Calculations on RbIO3 (I-43m) with r2SCAN meta-GGA yield an average LO phonon energy of 29 meV.

With r²SCAN+rVV10, we obtain for a (001)-oriented surface of tetragonal LiCoAs (No. 129) (spin-unpolarized) a vacuum work function of 3.0 eV.

Calculations on Cu2(acetylenedicarboxylate)(acetylenedicarboxylate)(difluoropyrazine) with r²SCAN-D4 yield a −ΔE_ads(CF4) of 22.1 kJ/mol, a −ΔE_ads(NF3) of 19.5 kJ/mol, a maximum diameter of a sphere that can be included of 6.41 Å and a pore-limiting diameter (PLD) of 5.7 Å.

With DFT (PBE), we obtain for In (I4/mmm) a calculated density of 6.93 g/cc, a crystal binding energy relative to isolated atoms of 2.31 eV atom⁻¹ and a density of states at the Fermi energy of 0.45 per eV per atom. As measured, it has a density of 7.31 g/cm³ (A6, 298 K) and a cohesive energy of 58 kcal/mol (298 K).

Calculations on a (110)-oriented surface of cubic TmCu2In (No. 225) with learned potential, on a structure that it relaxed and DFT didn't yield a H adsorption energy from a machine-learned potential (structure relaxed with the same potential) of -0.66 eV, an E_ads(CH3) from MLIP relaxation of 0.23 eV and an adsorption energy difference E_ads(H) − E_ads(CH3) from MLIP relaxations of -0.89 eV.

With DFT (PBE), we obtain for CaWO4 (I41/a) a net magnetic moment μ of 0.0 Bohr magnetons per atom.

With VASP (PBEsol), we obtain for WS2, doped with 10^20.7 cm⁻³ Nb, grown at 1100 °C with anion share 0.7 (remark: in holes, at the solubility limit) a base-10 logarithm of the doping limit per cm³ of 20.87.

Calculations on CaLaH5 (R3m) with r2SCAN meta-GGA yield a calculated density of 3.60 g/cc and a crystal binding energy relative to isolated atoms of 3.19 eV atom⁻¹.

With r²SCAN+rVV10, we obtain for ScAlO3 perovskite a net magnetic moment μ of 0.0 Bohr magnetons per atom.

With our DFT code (PBE-D3), we obtain for HF + O=C(O)C(Cl)(Cl)Cl (210 °C, 500 Pa) (remark: the pressure is the additive's, beside 1,000 Pa of HF) a saddle-point energy with the helper on the nitride surface of -0.63 eV, a helper-mediated fraction of the overall rate on nitride of 0.43, a co-reactant-assisted TS energy on oxide of 0.00 eV and a log₁₀(selectivity for nitride) of 3.79.

Calculations on PbThTe3 (Pnma) with HSE06 hybrid DFT yield a calculated minimum direct band gap of 1.76 eV.

Calculations on In4AsP2Sb with −1.3% applied strain with golden rule with model ε(q) on k·p from HSE with spin-orbit coupling, exact exchange interpolated by composition yield a log₁₀ of the direct e-e-h Auger–Meitner coefficient C_n of -28.04 cm⁶/s and a log10 of the direct hole-hole-electron Auger recombination coefficient of -28.08 cm⁶/s.

Calculations on orthorhombic RbPbSnTe2Cl (No. 31) with HSE06 hybrid DFT yield a formation energy from the elements of -0.9 eV atom⁻¹.

Calculations on a (10-11)-oriented surface of hexagonal Ca2RhSi3 (No. 191) with r2SCAN meta-GGA yield a vacuum work function of 3.1 eV.

Calculations on rhombohedral BaCe2Rh6 (No. 166) with DFT (PBE) yield a formation energy from the elements of -0.5 eV atom⁻¹.

Calculations on trigonal KBiCo2O6 (No. 149) with r2SCAN meta-GGA yield a net magnetic moment μ of 0.0 Bohr magnetons per atom.